DFT results

| Formula | Space group | Theory | Remark | Result |
|---|---|---|---|---|
| Cu2Zn8Al | C2/m | r2SCAN | elastically unstable | second-order elastic constant C11 169 GPa; second-order elastic constant C12 83.6 GPa; second-order elastic constant C13 83.7 GPa; second-order elastic constant C22 135 GPa; second-order elastic constant C23 79.5 GPa; second-order elastic constant C33 106 GPa |
| Ca2IrIn8 | P4/mmm | r2SCAN | - | cell volume per atom 24.1 Å³/atom |
| Ca2TiVO6 | P21/c | r²SCAN+U shifted to the HSE06 gap | - | refractive index n at 11° from [100] (λ = 589 nm) 2.47; RI at 589 nm (along b) 2.53; RI at 589 nm (46° from the c axis) 2.61 |
| VPd3Cu2 | P4/mmm | r2SCAN | - | enthalpy of formation -0.18 eV/atom |
| Nb2Ru5AlSi2 | P4/mbm | r2SCAN | - | enthalpy of formation -0.58 eV/atom |
| Ti8PdCu3 | P4/mmm | r2SCAN | - | interband contribution to ε2 at 3 eV 11; interband contribution to ε2 at 5 eV 7.4 |
| Ca2Pd3AlSi4 | P-4m2 | r2SCAN | - | average Bader volume of Ca 13.2 Å3; average Bader volume of Pd 22.0 Å3; average Bader volume of Al 8.0 Å3; average Bader volume of Si 18.8 Å3 |
| Ca2Pt2As | Immm | r2SCAN | - | electronic DOS at the Fermi energy 0.16 per eV per atom |
| SeBr2 | Fd-3m | r²SCAN+rVV10 | - | shortest Se–Br distance 2.57 angstrom |
| Nb3C2As | P63/mmc | r2SCAN | - | hyperbolic window width 0.00 eV; interband ε2 averaged over 800–2500 nm 52 |
| InGa2Cl7 | Pna21 | r²SCAN+rVV10 | - | Cl 3p PDOS per atom integrated over occupied states 5.4; barycentre of the filled part of the Cl 3p band referenced to the valence band edge Ev -2.51 eV |
| Sn2P2Se6 (tin hexaselenohypodiphosphate) | Pc | r²SCAN+rVV10 | - | bulk-to-shear modulus ratio 1.59; longitudinal wave speed cL 2.85 km/s; speed of sound (transverse waves) 1.67 km/s; Debye velocity 1.85 km/s; Debye temperature θD 185 K; glass limit of κ_lat 0.39 W/m·K |